Computed values

formula	space group	system	theory	remark	result
Ni4Ge3Si	P21/m	dilute V solute	DFT-r2SCAN	it replaces Ni	heat of solution at saturation 1.16 eV; change of volume 5.4 Å³ per solute atom; solute moment 1.1 μB
rock-salt InTe	-	-	r²SCAN+rVV10	-	states at Fermi level with spin-orbit coupling 0.45 per eV per atom
YAgP₂Se₆	P3̄1c	-	DFT-HSE06	-	computed layer band gap 2.56 eV
BiSnSbO6	P312	interstitial H, in the growth that favours it most	r²SCAN with HSE06 band edges	-	formation energy with Fermi level in mid gap 0.20 eV
Cr₃N₂(0001) slab	R3̄c	N termination above 3 Cr	DFT-r2SCAN	-	outer atoms move out from slab middle (N) -0.22 Å
Ba₄Ta₂O₉	P6₃/m	fluorine at the oxygen position (F_O), Wyckoff position 6h (0.47, 0.05, 0.25)	DFT-HSE06	-	transition level above valence band (+1/0) 4.94 eV; transition level below conduction band (+1/0) 0.65 eV; transition level above valence band (0/-1) 5.06 eV; transition level below conduction band (0/-1) 0.53 eV
Cu₃MnS₄(112) slab	I4̄2m	4 S termination above Cu₃Mn	DFT-r2SCAN	-	work function 6.21 eV
Ag₂CdSiSe₄	I4̄2m	iron at the cadmium position (Fe_Cd)	r²SCAN+rVV10 with HSE06 band edges	-	unpaired electrons (charge +1) 5; unpaired electrons (charge 0) 4
BeSb₂F₁₂	P1	-	r²SCAN+rVV10	-	exfoliation energy 16.6 meV/Å²; exfoliation energy 26 meV/atom; layer step in vacuum level 0.16 eV
clinopyroxene MgGeO₃(110) slab	-	O termination above Mg, from the bulk band edges	DFT-r2SCAN	-	ionization energy 7.34 eV
NaAuO₂(100) slab	Cmcm	NaAuO₂ termination above NaAuO₂, from the bulk band edges	DFT-HSE06	-	ionization energy 6.17 eV
BaY₂Te₄	Pnma	hydrogen in an interstitial position (Hᵢ), at the defect's most favorable μ limit	r²SCAN+rVV10 with HSE06 band edges	-	formation energy with Fermi level in mid gap 1.91 eV
monoclinic HfO2	P21/c	La on Hf's site next to a vacancy of O	DFT-r2SCAN	at or just beyond a band edge in HSE06	transition level above valence band (-2/-3) 4.89 eV
marcasite-type RuSb2	Pnnm	neutral Sb vacancy, Sb-rich	DFT-r2SCAN	-	unrelaxed formation energy 3.94 eV; change of net moment 1 μB
Be₂PN₃	Cmc2₁	beryllium vacancy defect (Vac_Be)	r²SCAN with HSE06 band edges	-	zero phonon line (electron capture at charge -1) 3.77 eV; relaxation energy (electron capture at charge -1) 0.87 eV; mean phonon energy (electron capture at charge -1) 106 meV; lower bound on the Huang Rhys factor (electron capture at charge -1) 8.2; classical barrier to nonradiative capture (electron capture at charge -1) 2.41 eV; emission peak if radiative (electron capture at charge -1) 2.90 eV
ThAu₂Si₂(103) slab	I4/mmm	Au termination above Si	DFT-r2SCAN	-	work function 3.94 eV
Ba₂BiInS₅(010) slab	Cmc2₁	S termination above S	r²SCAN+rVV10	-	filled surface states above valence top 0.31 eV; tensile surface stress averaged over directions 0.3 N/m
Ba₃HfSn₂O₉(101̄0) slab	P3̄m1	half a layer of O termination above BaSnO, 2 O and BaHfO, from the bulk band edges	DFT-HSE06	-	electron affinity 2.84 eV
SnS2	R-3m	Nb on Sn's site, site 6c at 0 0 0.44, in the growth that favours it most	r²SCAN+rVV10 with HSE06 band edges	-	formation energy with Fermi level in mid gap 0.92 eV
Rb₂Li₁₄Pb₃O₁₄	Immm	lithium vacancy defect (Vac_Li), Wyckoff position 16o (0.23, 0.34, 0.13), growth conditions most favorable for the defect	r²SCAN with HSE06 band edges	further charges may be stable	formation energy with Fermi level in mid gap 1.07 eV
Ga2SiSe	I-42d	N on Se's site, in the growth that favours it most	r²SCAN with HSE06 band edges	-	formation energy with Fermi level in mid gap 2.48 eV
ZnGa2S4	P-42m	Zn vacancy	r²SCAN with HSE06 band edges	further charges may be stable	unpaired electrons (charge +2) 0.00; unpaired electrons (charge 0) 0.00; unpaired electrons (charge -1) 1; unpaired electrons (charge -2) 0.00
InGaZnO₄	P2/m	vacancy–aluminum complex (Vac_Ga–Al_Zn), atomically ordered alloy	DFT-HSE06	the host may rearrange around Al_Zn–v_Ga(+1); Al_Zn–v_Ga can rearrange into a lower defect	metastable transition level above valence band (+1/0) 1.61 eV; metastable transition level below conduction band (+1/0) 1.37 eV
FePdTeO₆	P4₂nm	-	DFT-r2SCAN	-	computed band gap 0.44 eV